Simulation summary

Calculations on hexagonal HfCuGa [No. 186] with DFT (r2SCAN) (remark: metallic, and in good metals electrons carry most of the heat) yield a ratio of bulk modulus to shear modulus of 1.52, a longitudinal sound velocity vL of 4.89 km s⁻¹, a speed of sound (transverse waves) of 2.89 km s⁻¹, an average speed of sound of 3.20 km s⁻¹, a T_Debye of 378 K and an amorphous limit of the lattice thermal conductivity of 0.93 W/(m·K).
With hybrid DFT (HSE06), we obtain for rhombohedral Cs₂Rb₂HgSb₂ [No. 166] a calculated band gap Eg of 1.35 eV.
Calculations on CsCaPO4 [P21/m] with DFT (r2SCAN) yield a cesium 5p occupation number per atom of 5.9, a Cs 5p-band center vs. VBM (occupied states) of -6.31 eV, a phosphorus 3p occupation number per atom of 1.1, a P 3p-band center vs. VBM (occupied states) of -4.28 eV, an oxygen 2p occupation number per atom of 5.1 and an O 2p-band center vs. VBM (occupied states) of -2.03 eV.
Calculations on monoclinic Rb₂Pu₂TiS₆ [No. 12] with r2SCAN+rVV10 yield a magnitude of ms(Pu) with SOC of 4.44 μ_B, a magnitude of ms(Ti) with SOC of 0.27 μ_B and a net spin magnetic moment including spin–orbit interaction of 9.69 μB per formula unit.